HISS gives a neutral Mo-on-Ir antisite in Mo6IrCu (Pm-3) (32-atom cell) a density of states N(E) averaged over approximately EF ± 0.4 eV of 0.733 states/eV per atom. HSE06 gives the (11-20) Bi2La3S surface (P-3m1) (d_slab = 6.7 Å) a calculated E_gap of 0.0 eV. r2SCAN gives a neutral vacant Sn site in Sn3Sb4 (P-43m) (28-atom cell, Sb-rich growth conditions) (remark: doubtful: it includes the strain energy of another functional's geometry) an E_f of 2.3 eV. HSE06 gives neutral antisite Ga on the Hf sublattice (site 2 of 2) in GaCuHf4C2 (P-6m2) (32-atom supercell) a density of states N(E) averaged over approximately EF ± 0.4 eV of 0.357 states/eV per atom. PBEsol predicts that neutral antisite Au on the Zr sublattice in Al3AuRh2Zr3 (P-62m) (27-atom supercell) has a density of states N(E) averaged over approximately EF ± 0.4 eV of 0.491 states/eV per atom. PET-OMat-S (machine-learned potential) predicts that a neutral vacant In site (site 1 of 3) in In5Sc3 (Cmmm) (32-atom cell, Sc-rich growth conditions) has an E_f of 0.3 eV. SevenNet-0 (machine-learned potential) gives S on the Se site in Ag2Ba2SeTeF2 (P4mm) (1 in every 4 substituted) a substitutional energy of 0.1 eV. PET-MAD-S 1.6 (machine-learned potential) gives a neutral Y vacancy in LaYAuSi3 (Fmmm) (24-atom cell, from the pure elements) an E_f of 3.3 eV. vdW-DF3-opt2 gives a neutral H interstitial defect in Al2RhZr6 (P-62m) (27-atom supercell) a density of states N(E) averaged over approximately EF ± 0.4 eV of 0.978 states/eV per atom. LDA gives Cl on the O site (site 2 of 3) in TaCsP2O8 (C2/m) (1 in every 24 substituted) (remark: doubtful: it includes the strain energy of another functional's geometry) a substitutional energy of 3.5 eV. r²SCAN+rVV10 gives W substituting for Sn in Cu2HgSnTe4 (I-42m) (1 in 4) (remark: doubtful: the moment doesn't fit the electron count, so bands are partly filled on this k-mesh) a total magnetization of the cell of 1.778 μ_B and a maximum atom-resolved spin moment of 1.286 μ_B. HSE06@PBE gives an atomically thin sheet of BiSbSTe2 (Cm) (thickness 1 layer) (remark: doubtful) an electron affinity χ of 3.9 eV. PET-OMat-S (machine-learned potential) gives a neutral vacant Ti site (next to 2 Cu, 4 Mo and 8 Ti) in Cu2MoTi5 (I4/mmm) (supercell size: 32 atoms, reference: pure elements) an E_f of 1.2 eV. HSE06 gives LaAgO2 (R-3m) a calculated E_gap of 4.2 eV. PBEsol predicts that Ag on the Zn site in AlZn2Sr4Si5 (P-6m2) (1 in every 6 substituted) (remark: doubtful: the cells may differ in a second way, such as a distortion that only some of them made, so their differences needn't come from the stated change) has a density of states N(E) averaged over approximately EF ± 0.4 eV of 0.410 states/eV per atom. PBEsol predicts that N on the O site (next to 4 Eu) in europium stannate (Fd-3m) (1 in every 28 substituted) has a density of states N(E) averaged over approximately EF ± 0.4 eV of 0.754 states/eV per atom, a spin polarization near the Fermi level of 99.84 %, a total magnetization of the cell of 47 μ_B and a maximum atom-resolved spin moment of 6.067 μ_B. PBEsol predicts that Zn on the Hg site (site 2 of 3) in Sn2Hg3Ag4Se9 (P1) (1 in every 6 substituted) has a lattice parameter a of 7.348 Å, a unit-cell edge length b of 7.364 Å, a lattice parameter c of 10.40 Å, a doped-site bond distance d_avg, averaged over the 4 nearest neighbours of 2.491 Å and a ΔV/V (per-atom volumes) of -1.440 %. r2SCAN gives neutral antisite Ni on the Sb sublattice in NiBa3Sb2O9 (P-3m1) (supercell size: 30 atoms, reference: pure elements) (remark: doubtful) an E_f of 4.7 eV. DSH predicts that F on the O site (4-fold site) in M-gadolinium tantalate (12.5% F substitution) has a calculated maximum gap around the Fermi energy of 4.792 eV, a calculated highest occupied to lowest unoccupied eigenvalue gap of 1.603 eV and a maximum atom-resolved spin moment of 6.977 μ_B. HSE06 gives the (100) IrTaSr surface (P4/nmm) (d_slab = 11.3 Å) a calculated E_gap of 0.0 eV. HISS+SOC gives iridium(III) sulfide (Pbcn) a calculated maximum gap around the Fermi energy of 2.312 eV and a calculated highest occupied to lowest unoccupied eigenvalue gap of 2.312 eV. HSE06 predicts that Ir substituting for Pt (next to 1 Al, 7 Ni and 4 Pt) in Pt6Ni5Al (C2/m) (8.33% Ir) has a density of states N(E) averaged over approximately EF ± 0.4 eV of 0.255 states/eV per atom, a spin polarization near the Fermi level of -22.37 %, a total magnetization of the cell of 15.85 μ_B and a maximum atom-resolved spin moment of 1.440 μ_B. r2SCAN gives AgSi2As3 (Cc) a lattice parameter a of 6.857 Å, a unit-cell edge length b of 12.05 Å, a lattice parameter c of 6.787 Å, a theoretical density of 4.839 g/cm^3, an avg. NN distance rNN of 2.375 Å and a β angle of the conventional unit cell of 107.9 degrees. PBEsol predicts that Pd2AuBi4 (R-3m) has an average volume per atom of 24 A^3/atom.